Crystal  Space group  Method  Theoretical least direct gap [eV]
LiFeTiO₄  Imma  r2SCAN+U  2.18